Simulation summary

[CCSD(T)//ωB97X-D3(BJ)] gas-phase dissociative ionization e⁻ + SeCl(SMe) → SeCl⁺ + SMe + 2 e⁻ (remark: not checked against measurements): thermodynamic threshold energy at 0 K = 11.75 eV
[ωB97M-V//ωB97X-D3(BJ)] the gas-phase dissociative ionization e⁻ + ZrCl(NH2) → ZrCl⁺ + NH2 + 2 e⁻ (remark: not checked against measurements; a ground state's spin is unsure): thermodynamic threshold energy at 0 K = 10.98 eV
[ωB97M-V//ωB97X-D3(BJ)] gas-phase dissociative electron attachment e⁻ + iPrOH → OiPr + H⁻, parent molecule: isopropanol (remark: not checked against measurements): thermodynamic threshold energy at 0 K = 3.66 eV
[CCSD(T)//ωB97X-D3(BJ)] dissociative electron capture by gaseous RuO3F2 to give RuO3F + F⁻ (remark: not checked against measurements; some of this molecule's thresholds have a large triples correction): thermodynamic threshold energy at 0 K = -1.59 eV
[r²SCAN-D4//ωB97X-D3(BJ)] gas-phase dissociative electron attachment e⁻ + Mo(NtBu)2H → Mo(NtBu)2 + H⁻ (remark: not checked against measurements; a ground state's spin is unsure): thermodynamic threshold energy at 0 K = 2.41 eV
[ωB97M-V//ωB97X-D3(BJ)] the gas-phase dissociative electron attachment e⁻ + BMe2(NH2) → BMe2 + NH2⁻ (remark: not checked against measurements): thermodynamic threshold energy at 0 K = 5.21 eV
[ωB97M-V//ωB97X-D3(BJ)] reaction AlCl3(py)(g) + e⁻ → AlCl3⁻(g) + C5H5N(g), py: pyridine (remark: not checked against measurements): thermodynamic threshold energy at 0 K = 0.50 eV
[B2GP-PLYP-D3(BJ)//ωB97X-D3(BJ)] electron-impact cracking of WCl2(OH) gas to WCl(OH)⁺ + Cl + 2e⁻ (remark: not checked against measurements): thermodynamic threshold energy at 0 K = 11.74 eV
[PBE0-D3(BJ)//ωB97X-D3(BJ)] gas-phase dissociative ionization e⁻ + SiH2(OMe)2 → SiH2(OMe)⁺ + OCH3 + 2 e⁻ (remark: not checked against measurements): thermodynamic threshold energy at 0 K = 11.84 eV
[CCSD(T)//ωB97X-D3(BJ)] gas-phase ion-pair formation e⁻ + Si(SiMe3)Cl2 → Si(SiMe3)Cl⁺ + Cl⁻ + e⁻ (remark: not checked against measurements): thermodynamic threshold energy at 0 K = 7.59 eV
[B2GP-PLYP-D3(BJ)//ωB97X-D3(BJ)] the gas-phase dissociative ionization e⁻ + SeO2F → SeOF⁺ + O + 2 e⁻ (remark: not checked against measurements): thermodynamic threshold energy at 0 K = 12.17 eV
[CCSD(T)//ωB97X-D3(BJ)] dissociative ionization of gaseous PF2Br into PFBr + F⁺ + 2 e⁻ by electron impact (remark: not checked against measurements): thermodynamic threshold energy at 0 K = 22.57 eV